{"formula": "ordered Ba₀.₅Sr₀.₅Hf₀.₅Ti₀.₅O₃", "sg": "Pmmm, orthorhombic", "case": "(001) in-plane biaxial strain of +1%", "xc": "DFT-PBE", "calculated minimum direct band gap [eV]": 2.352}
{"formula": "ordered K₂LiAs₀.₅P₀.₅", "sg": "Amm2, orthorhombic", "case": "(001) in-plane biaxial strain of -1.5%", "xc": "DFT-PBE", "cell volume per atom [Å³/atom]": 29}
{"formula": "NiPtCoFe", "sg": "Pmm2, orthorhombic", "case": "uniaxially strained by +1.6% along [010]", "xc": "DFT-PBE", "mean density of states in a window of roughly ±0.2 eV centred on EF [states/eV per atom]": 0.991, "mean Fermi velocity ⟨vF⟩ [10⁵ m/s]": 2.824, "spin polarisation in the vicinity of the Fermi level [%]": -61.58, "largest on-site spin moment [μB]": 2.758}
{"formula": "AlNiNb", "sg": "Amm2, orthorhombic", "xc": "DFT-PBE", "net magnetization [μB per atom]": 0.0}
{"formula": "ordered AgIn₀.₅Ga₀.₅O₂", "sg": "C2/m, monoclinic", "xc": "DFT (LDA)", "remark": "doubtful: it includes the strain energy of another functional's geometry", "formation energy [eV atom⁻¹]": -1.4}
{"formula": "W", "sg": "Fm-3m", "xc": "rev-vdW-DF2", "mean density of states in a window of roughly ±0.2 eV centred on EF [states/eV per atom]": 1.273, "mean Fermi velocity ⟨vF⟩ [10⁵ m/s]": 4.854}
{"formula": "Ga₂ZnTi", "sg": "P4/mmm, tetragonal", "xc": "DFT (r2SCAN)", "mean density of states in a window of roughly ±0.2 eV centred on EF [states/eV per atom]": 0.271, "mean Fermi velocity ⟨vF⟩ [10⁵ m/s]": 7.001}
{"formula": "MoCo", "sg": "R-3m", "case": "+0.75% biaxial strain in the (0001) plane", "xc": "PET-OMat-S (machine-learned potential)", "cell volume per atom [Å³/atom]": 13}
{"formula": "PNbS₄", "sg": "I-4, tetragonal", "xc": "DFT (r2SCAN)", "cell volume per atom [Å³/atom]": 26}
{"formula": "AlGa₂Sb₃", "sg": "P3m1, trigonal", "xc": "DFT-PBE", "a-axis length [angstrom]": 4.384, "lattice constant c [angstrom]": 21.68, "volumetric mass density [g/cc]": 4.896, "average nearest-neighbor distance ⟨dNN⟩ [angstrom]": 2.689, "shortest Sb–X distance (X in the first shell) [angstrom]": 2.688, "maximum distance from Sb to its first-shell neighbors [angstrom]": 2.708}
{"formula": "PbGe2C", "sg": "R3m", "xc": "DFT-PBEsol", "mean density of states in a window of roughly ±0.2 eV centred on EF [states/eV per atom]": 0.110}
{"formula": "Ge₄HfSnO₈", "sg": "P2/m, monoclinic", "xc": "DFT-PBE", "average electron effective mass [m₀]": 0.67}
{"formula": "SiO2", "sg": "C2/c", "case": "-4.5% uniaxial strain along [010]", "xc": "DFT-PBEsol", "E_strain [meV/atom]": 4.309, "longitudinal stress in uniaxial tension (+) or compression (−) [GPa]": -1.651}
{"formula": "silver monohydride", "sg": "P6₃mc, hexagonal", "xc": "DFT-PBEsol", "remark": "without LO-TO splitting", "highest optical phonon frequency at Γ [cm^-1]": 1010}
{"formula": "CoFe₆Zr₄Si₆", "sg": "Im-3m, cubic", "xc": "DFT-PBE", "net magnetization [μB per atom]": 0.3}
{"formula": "WAsBr", "case": "sheet", "xc": "PET-OMAD-S (machine-learned potential)", "remark": "without LO-TO splitting", "highest optical phonon frequency at Γ [cm^-1]": 259}